Calculated properties

FeS, gold dopant on an iron site in a sheet, 12.5% Au doping by LDA → DOS within ~0.4 eV of EF 0.471 states/eV per atom
MoAl12 in Im-3 by GGA-PBEsol → DOS within ~0.4 eV of EF 0.321 states/eV per atom
cubic CoFe in No. 221, neutral vacant iron site, calculated in a cell of 32 atoms by GGA-PBEsol (remark: doubtful) → DOS within ~0.4 eV of EF 0.655 states/eV per atom, near-EF spin polarization -46.49 %
trigonal W2MoN3 in No. 156, zirconium dopant on a tungsten site (site 1 of 4), 25% Zr doping by RPBE → DOS within ~0.4 eV of EF 0.661 states/eV per atom